Computed values

(0001) face of 4H-SiC with a single OH on every outermost silicon, tricarbonyl(2,3-dimethylbutadiene)ruthenium adsorbed, 0.98 nm² supercell
functional: transition-state theory on ωB97M-V//r2SCAN+rVV10
remark: not checked against measurements; on the hexagonally stacked one of this polytype's two terraces
log10 k_des (k_des in s⁻¹) for desorption of the intact molecule at 150 °C: 11.5
log10 k_des (k_des in s⁻¹) for desorption of the intact molecule at 250 °C: 12.8